DFT results

1. anatase TiO$_2$, nearest-neighbor $\mathrm{Y_{Ti}}$–$\mathrm{Al_{Ti}}$ pair, charge -1, spin 1/2, about Cs symmetry, nucleus: Ti with 6 O at 1.83 to 2.16 Å, 2.16 Å from the atom with the most spin: r²SCAN on HSE06 geometries (remark: this charge is never the stable one; in a test radical the isotropic part was over 25% off the all-electron value) A$_{iso}$(⁴⁷Ti) 3.82 MHz, axial component of the ⁴⁷Ti hyperfine tensor, (A∥ − a$_{iso}$)/2 -0.17 MHz